{"formula": "Sr2ScO3Cl", "sg": "P4/nmm", "case": "[110] axis strained uniaxially by +3%", "xc": "r2SCAN+D3(BJ)-ATM", "average high-frequency dielectric constant": 3.557, "long-wavelength refractive index n∞ averaged over polarisation directions": 1.886}
{"formula": "Ra2ZrTiO6", "sg": "Fm-3m", "xc": "r2SCAN+D3(BJ)", "average high-frequency dielectric constant": 5.233, "long-wavelength refractive index n∞ averaged over polarisation directions": 2.288, "double refraction (ne − no)": 0.000}
{"formula": "BiTaO4", "sg": "Cmc2_1", "xc": "r2SCAN+D3(BJ)-ATM", "average high-frequency dielectric constant": 5.493, "long-wavelength refractive index n∞ averaged over polarisation directions": 2.344}
{"formula": "wurtzite-derived MgGeN2", "xc": "r²SCAN", "average high-frequency dielectric constant": 4.641, "long-wavelength refractive index n∞ averaged over polarisation directions": 2.154}
{"formula": "Al2Si2O7", "sg": "C2/m", "xc": "GGA-PBEsol", "average high-frequency dielectric constant": 3.087, "long-wavelength refractive index n∞ averaged over polarisation directions": 1.757, "experiment": "Al2Si2O7 (high-pressure phase): refractive index 1.757 (at 589 nm, mean index, synthesised above about 100 kbar, possible OH content)"}
{"formula": "Cs2CaMgF6", "sg": "Fm-3m", "xc": "DFT-LDA", "average high-frequency dielectric constant": 2.455, "long-wavelength refractive index n∞ averaged over polarisation directions": 1.567, "double refraction (ne − no)": 0.000}
{"formula": "Ca2SeS2", "sg": "C2/m", "xc": "r²SCAN", "remark": "doubtful", "average high-frequency dielectric constant": 6.500, "long-wavelength refractive index n∞ averaged over polarisation directions": 2.550}
{"formula": "Ca4Po3Te", "sg": "Pm-3m", "case": "biaxial ε∥ = +3.6%, (001) plane", "xc": "AK13", "average high-frequency dielectric constant": 5.835, "long-wavelength refractive index n∞ averaged over polarisation directions": 2.416}
{"formula": "ordered Mo0.75W0.25O3", "sg": "P1", "xc": "r²SCAN", "average high-frequency dielectric constant": 5.421, "long-wavelength refractive index n∞ averaged over polarisation directions": 2.328}
{"formula": "BaCaIn2Al2Te8", "sg": "P422", "xc": "GGA-PBEsol", "remark": "doubtful", "average high-frequency dielectric constant": 9.569, "long-wavelength refractive index n∞ averaged over polarisation directions": 3.093}
{"formula": "In2SiGeO7", "sg": "Imma", "xc": "r2SCAN+D3(BJ)-ATM", "average high-frequency dielectric constant": 4.075, "long-wavelength refractive index n∞ averaged over polarisation directions": 2.019}
{"formula": "BeHgS2", "sg": "Pmc21", "xc": "GGA-PBEsol", "remark": "doubtful", "average high-frequency dielectric constant": 7.463, "Tr(κL)/3 at 300 K [W m-1 K-1]": 4.106, "isotropic average of the lattice thermal conductivity tensor at 300 K in the absence of isotopic disorder [W m-1 K-1]": 4.142, "long-wavelength refractive index n∞ averaged over polarisation directions": 2.732}
{"formula": "Mg2Bi2S4IBr", "sg": "Cm", "xc": "GGA-PBEsol", "average high-frequency dielectric constant": 7.999, "long-wavelength refractive index n∞ averaged over polarisation directions": 2.828}
{"formula": "LaYSe4", "sg": "C2/m", "xc": "r²SCAN", "average high-frequency dielectric constant": 7.273, "long-wavelength refractive index n∞ averaged over polarisation directions": 2.697}
{"formula": "RbScTe2", "sg": "R-3m", "xc": "GGA-PBEsol", "remark": "doubtful", "average high-frequency dielectric constant": 8.534, "Tr(κL)/3 at 300 K [W m-1 K-1]": 2.932, "lattice thermal conductivity perpendicular to the c axis at 300 K [W m-1 K-1]": 3.091, "c-axis component of the lattice thermal conductivity tensor at 300 K [W m-1 K-1]": 2.616, "isotropic average of the lattice thermal conductivity tensor at 300 K in the absence of isotopic disorder [W m-1 K-1]": 2.972, "long-wavelength refractive index n∞ averaged over polarisation directions": 2.921}
{"formula": "In2GaAl2N5", "sg": "I-4m2", "xc": "DFT-LDA", "remark": "doubtful", "average high-frequency dielectric constant": 6.467, "long-wavelength refractive index n∞ averaged over polarisation directions": 2.543}
{"formula": "FrAtBrCl", "sg": "R3m", "xc": "r²SCAN", "average high-frequency dielectric constant": 3.426, "long-wavelength refractive index n∞ averaged over polarisation directions": 1.851, "double refraction (ne − no)": 0.439}
{"formula": "Ca2Y2AgAuSe2Te4", "sg": "Amm2", "xc": "r²SCAN", "remark": "doubtful", "average high-frequency dielectric constant": 8.798, "long-wavelength refractive index n∞ averaged over polarisation directions": 2.966}
{"formula": "MgGeAs2", "sg": "Pna2_1", "xc": "GGA-PBEsol", "remark": "doubtful", "average high-frequency dielectric constant": 11.68, "long-wavelength refractive index n∞ averaged over polarisation directions": 3.417}
{"formula": "Rb2Mg2PSb", "sg": "P4mm", "xc": "GGA-PBEsol", "remark": "doubtful", "average high-frequency dielectric constant": 7.232, "long-wavelength refractive index n∞ averaged over polarisation directions": 2.689}
{"formula": "LaYMo2N6", "sg": "Amm2", "case": "biaxial ε∥ = -0.75%, (010) plane", "xc": "r²SCAN", "remark": "doubtful", "average high-frequency dielectric constant": 8.608, "long-wavelength refractive index n∞ averaged over polarisation directions": 2.934}
{"formula": "LaNbO4", "sg": "Cmc2_1", "xc": "r²SCAN", "average high-frequency dielectric constant": 5.007, "long-wavelength refractive index n∞ averaged over polarisation directions": 2.238, "experiment": "LaNbO4 (fergusonite, C2/c): refractive index 2.187 (single crystal, greatest principal value)"}
{"formula": "CaMgSn2O6", "sg": "R3", "xc": "DFT-LDA", "average high-frequency dielectric constant": 3.889, "long-wavelength refractive index n∞ averaged over polarisation directions": 1.972, "double refraction (ne − no)": -0.106}
{"formula": "B2Al2PAs3", "sg": "Cm", "xc": "r²SCAN", "remark": "doubtful", "average high-frequency dielectric constant": 9.560, "long-wavelength refractive index n∞ averaged over polarisation directions": 3.092}
{"formula": "Fr2TlInI6", "sg": "Fm-3m", "xc": "HLE16", "average high-frequency dielectric constant": 3.724, "long-wavelength refractive index n∞ averaged over polarisation directions": 1.930, "double refraction (ne − no)": 0.000}
{"formula": "CaZn3Te4", "sg": "Pm", "xc": "PBEsol+U", "remark": "doubtful", "average high-frequency dielectric constant": 7.672, "long-wavelength refractive index n∞ averaged over polarisation directions": 2.770}
{"formula": "BiPSe2I2", "sg": "Pm", "xc": "r²SCAN", "remark": "doubtful", "average high-frequency dielectric constant": 9.985, "long-wavelength refractive index n∞ averaged over polarisation directions": 3.160}
{"formula": "BaSr3Mg2Sb3As", "sg": "Cm", "xc": "GGA-PBEsol", "remark": "doubtful", "average high-frequency dielectric constant": 10.09, "long-wavelength refractive index n∞ averaged over polarisation directions": 3.176}
{"formula": "Fr2TiCl6", "sg": "Fm-3m", "xc": "r2SCAN+D3(BJ)", "average high-frequency dielectric constant": 3.104, "long-wavelength refractive index n∞ averaged over polarisation directions": 1.762, "double refraction (ne − no)": 0.000}
{"formula": "ordered Mg0.5Cd0.5O", "sg": "R3m", "case": "pressurized to 4 GPa", "xc": "r²SCAN", "remark": "doubtful", "average high-frequency dielectric constant": 3.967, "long-wavelength refractive index n∞ averaged over polarisation directions": 1.992}
{"formula": "Sn2F3Br", "sg": "Cmcm", "xc": "GGA-PBEsol", "average high-frequency dielectric constant": 4.546, "long-wavelength refractive index n∞ averaged over polarisation directions": 2.132}
{"formula": "GeC", "sg": "P4_2/mnm", "xc": "SOGGA11", "average high-frequency dielectric constant": 8.019, "long-wavelength refractive index n∞ averaged over polarisation directions": 2.832, "double refraction (ne − no)": -0.103}